Computed values

water-solvated [Fe(CN)2(H2O)4] complex, octahedral, quintet, ligand bound by 2 C; ligand, in any protonation state: cyanide by B3LYP-D4/C-PCM with no outer waters => largest harmonic vibrational wave number ν̃ 3831 1/cm
a parallel bilayer of CdI2-type PbCl2 on InSe in AbbA BcA stacking, sites lettered from the bottom, anions in capitals, strained to a common lattice by rev-vdW-DF2 (remark: not checked against measurements) => E_VBM − E_vac (top side) -5.982 eV, CB edge position vs. top vacuum level -4.751 eV
exchange reaction RhCl(PF3)2(g) + Si2H6(g) → RhH(PF3)2(g) + SiH3SiH2Cl(g) by ωB97M-V//ωB97X-D3(BJ) (remark: not checked against measurements) => enthalpy of reaction at 298 K 5.1 kJ mol⁻¹, reaction Gibbs energy Δ_rG at 100 °C and 1 bar -2.8 kJ mol⁻¹, reaction Gibbs energy Δ_rG at 200 °C and 1 bar -5.2 kJ mol⁻¹, reaction Gibbs energy Δ_rG at 300 °C and 1 bar -7.8 kJ mol⁻¹, reaction Gibbs energy Δ_rG at 400 °C and 1 bar -10.3 kJ mol⁻¹
β-CSi, complex of an oxygen dopant on a carbon site and a carbon monovacancy (O_C–V_C), 3C polytype, charge +1, spin 1/2, about Cs symmetry, nucleus: O with 3 Si at 1.84 to 1.85 Å, part of the defect, 3.72 Å from the atom with the most spin by r2SCAN on HSE06 geometries (remark: in a test radical the isotropic part was over 25% off the all-electron value) => ¹⁷O hyperfine coupling (A_xx + A_yy + A_zz)/3 4.85 MHz, anisotropic part b of the ¹⁷O hyperfine interaction (A∥ = a_iso + 2b) 0.27 MHz